Computed values

InNa2Gd3S6 (C2/m, monoclinic) / r²SCAN / volume: 24.6 Å³/atom
CsCl-type CoSi (Pm-3m, cubic) / MS0 / net moment: 0.47 μB/atom
Ga2NP (P3m1), on the lattice of Ga2NAs / r²SCAN / calculated band gap: 0.00 eV
AlCu2Rh (F-43m, cubic) / HSE06 / volume: 12.7 Å³/atom
TiS (P-6m2, hexagonal) / PBEsol (remark: without LO-TO splitting) / top optical phonon: 388 cm-1
Cu7Ag (P4/mmm, tetragonal) / SevenNet-l3i5 (machine-learned potential) / volume: 12.6 Å³/atom
La3Y3Zn3AlSn2 (Imm2) / r²SCAN / lowest optical phonon at the zone centre (negative if imaginary): 39.12 cm⁻¹
Ta2AsPO10 (P-4m2, tetragonal) / SevenNet-0 (machine-learned potential) / elastic Debye temperature: 457.9 K
La2GaSi2Ge (P-6m2), on the lattice of La2GaAl2Ge / vdW-DF2 / density of states within about 0.2 eV of the Fermi level: 0.649 states/eV per atom
Au2SrP (I-4m2, tetragonal) / r²SCAN / calculated band gap: 0.00 eV
Pd2Ti2GeSi (R3m, rhombohedral), under biaxial strain of +1.2% in the (0001) plane / r²SCAN / lattice constant a: 4.207 Å / lattice constant c: 40.41 Å / density: 6.585 g/cm³ / mean distance to the nearest neighbour: 2.533 Å / shortest distance from Pd to its first shell of neighbours: 2.504 Å / longest distance from Pd to its first shell of neighbours: 2.580 Å
AuKO2 (Cmcm, orthorhombic), under biaxial strain of +1.5% in the (001) plane / r2SCAN+D4 / calculated band gap: 1.84 eV
BaRh2Cu3 (P6/mmm) / r2SCAN+SOC / density of states within about 0.2 eV of the Fermi level: 0.761 states/eV per atom
SnHfS2Se2 (Imm2, orthorhombic) / PBEsol / volume: 24.4 Å³/atom
AgSb3S6 (C2/m, monoclinic) / HISS / calculated smallest direct gap: 1.080 eV / hole mass (harmonic mean over directions): 0.633 m_e
Ca4PCl5 (C2/m, monoclinic), +2% [100] uniaxial strain / r²SCAN / lattice constant a: 17.85 Å / lattice constant b: 4.091 Å / lattice constant c: 7.977 Å / density: 2.197 g/cm³ / mean distance to the nearest neighbour: 2.792 Å / shortest distance from Ca to its first shell of neighbours: 2.729 Å
Ba2GeO4 (Fddd, orthorhombic) / HSE06 / calculated smallest direct gap: 5.336 eV / hole mass (harmonic mean over directions): 2.065 m_e / shear modulus (Hill average): 20.32 GPa / Young's modulus (Hill average): 55.71 GPa / Poisson's ratio (Hill average): 0.371 / longitudinal speed of sound in a polycrystal: 4.330 km/s
Al3PdRh2Zr3 (P-62m, hexagonal) / SevenNet-l3i5 (machine-learned potential) / lowest optical phonon at the zone centre (negative if imaginary): 82.57 cm⁻¹
Na2AcYS4 (P2/m), at 4.5 GPa / HSE06 (remark: without LO-TO splitting) / top optical phonon: 296 cm-1
Pb3GeS3Se (R3m) / PET-MAD-S 1.6 (machine-learned potential) / lowest optical phonon at the zone centre (negative if imaginary): -80.19 cm⁻¹
PbSr3Se4 (P4/mmm, tetragonal) / PBEsol / energy of formation: -1.69 eV/atom
NaTi2BiO6 (R3) / PBEsol (remark: without LO-TO splitting) / top optical phonon: 799 cm-1
Pd2Hf (P6/mmm, hexagonal) / PBEsol / density of states within about 0.2 eV of the Fermi level: 0.806 states/eV per atom / mean Fermi velocity: 5.253 10⁵ m/s
Bi2Sn2Mg (Cmc21, orthorhombic) / PBEsol / energy of formation: -0.06 eV/atom